Calculated properties

optB88-vdW//rev-vdW-DF2 gives H(ads) on Ru(0001) predosed with O to 10.1 atoms per nm² (1.59 nm² cell) (remark: the same calculation in rev-vdW-DF2 missed its lab check on clean surfaces) an energy of formation from H$_2$(g) of -0.24 eV. RPBE//rev-vdW-DF2 gives Ti(N(CH3)2)2(HCl)NCl adsorbed on N/Ti-terminated TiN(100) (remark: the same calculation in rev-vdW-DF2 missed its lab check) a formation energy E$_f$ with respect to solid titanium and gaseous CH$_4$, NH$_3$, HCl and H$_2$ of 1.89 eV. rev-vdW-DF2 predicts that CH$_2$NCH$_2$ adsorbed on the Cu (111) facet (remark: this method missed its lab check) has a reaction energy to form it from the gases CH$_4$, NH$_3$ and H$_2$ of 3.11 eV. optB88-vdW//rev-vdW-DF2 predicts that SiBr$_2$I on the Si/Ti-terminated C54 TiSi$_2$(131) surface (a < b < c setting) (remark: the same calculation in rev-vdW-DF2 missed its lab check; some starts fell apart, so it may be short-lived) has a formation energy referenced to gas-phase HBr, SiH$_4$, HI and H$_2$ of -4.92 eV. optB88-vdW//rev-vdW-DF2 gives COOH* on the Si-terminated hexagonal MoSi$_2$(10$\bar{1}$1) surface (remark: the same calculation in rev-vdW-DF2 missed its lab check; the surface itself rearranges) a reaction energy to form it from the gases H$_2$O, CH$_4$ and H$_2$ of 1.10 eV. rev-vdW-DF2 gives CH3O adsorbed on Si-terminated PtSi(011) (axes b < a < c) (remark: this method missed its lab check) a reaction energy to form it from the gases CH$_4$, H$_2$O and H$_2$ of -0.47 eV. r2SCAN+rVV10//rev-vdW-DF2 gives SiOH adsorbed on Mo(321) (remark: the same calculation in rev-vdW-DF2 missed its lab check) a reaction energy to form it from the gases H$_2$O, SiH$_4$ and H$_2$ of -2.84 eV. DFT-r2SCAN predicts that interstitial Cl in amorphous InGaZnO4 of low density (4.75 g/cm³) (at a site where it rests at charge -1 as a chloride ion, with Cl bonded to In at 2.47 Å, Zn at 2.80 Å, Fermi level at the conduction band minimum, against ½Cl2) (remark: a learned potential made the glass; not checked against measurements; one site in one model) has a formation energy at charge -1 of -1.96 eV. r2SCAN+rVV10//rev-vdW-DF2 gives Al(N(CH3)2)2Cp adsorbed on Al-terminated θ-CuAl2(001) (remark: the same calculation in rev-vdW-DF2 missed its lab check) a ΔE$_f$ (reference: Al(N(CH$_3$)$_2$)2Cp gas) of -2.79 eV and a formation energy ΔE$_f$ with respect to solid aluminum and gaseous CH$_4$, NH$_3$ and H$_2$ of 7.66 eV. DFT-r2SCAN predicts that an O vacancy near the interface of monoclinic HfO2(001) on amorphous SiO2 (6.2 Å into the amorphous SiO2 from interface 2, at a site bonded to 2 Si, Fermi level at the VBM of monoclinic HfO2, against O2 molecules) (remark: one site in one model; includes a wider rearrangement of the stack; not checked against measurements) has a formation energy of the defect with charge q = +1 of 4.24 eV. r2SCAN+rVV10//rev-vdW-DF2 predicts that Al(hfac) adsorbed on Rh(211) (hfac: hexafluoroacetylacetonate) (remark: the same calculation in rev-vdW-DF2 missed its lab check; the slab's lower magnetic state isn't used) has a formation energy E$_f$ with respect to solid aluminum and gaseous H$_2$O, CH$_4$, HF and H$_2$ of 4.94 eV. RPBE//rev-vdW-DF2 predicts that SiBrN(CH3)2 adsorbed on Si-terminated tetragonal WSi2(112) (remark: the same calculation in rev-vdW-DF2 missed its lab check) has an E$_f$ vs. CH$_4$(g), NH$_3$(g), SiH$_4$(g), HBr(g) and H$_2$(g) of 1.10 eV. DD-PBE0 gives an interstitial N$_2$ molecule in a-InGaZnO of composition In:Ga:Zn = 2:1:2 (at a site beside a void where it rests at charge 0 as an N2 molecule, with N bonded to In at 2.48 Å, and N bonded to Zn at 2.38 Å, Fermi level at the conduction band minimum, against N2 gas) (remark: a learned potential made the glass; not checked against measurements; without dispersion; one site in one model; includes a lasting rearrangement of the glass) a formation energy at charge 0 of 1.53 eV. r2SCAN+rVV10//rev-vdW-DF2 gives CH$_2$CCCHCHC on the mixed nickel/silicon-terminated NiSi (111) surface (remark: the same calculation in rev-vdW-DF2 missed its lab check) a formation energy relative to CH$_4$(g) and H$_2$(g) of 7.81 eV. rev-vdW-DF2 gives atomic ruthenium adsorbed on the Al-terminated (100) surface of RuAl with 5.6 preadsorbed CH$_3$ per nm² (1.07 nm² cell) (remark: this method missed its lab check on clean surfaces) a formation energy, Ru(s) reference of 1.28 eV and an E$_{ads}$ − E$_{ads}$(clean surface), positive if weaker of -0.26 eV. RPBE//rev-vdW-DF2 gives Co(cyclo[C(CHCH3)CHCHCHCH]) adsorbed on Al/Co-terminated CoAl(110) (remark: the same calculation in rev-vdW-DF2 missed its lab check; the program warned about an electronic state) an energy of formation from Co(s), CH$_4$(g) and H$_2$(g) of 8.47 eV.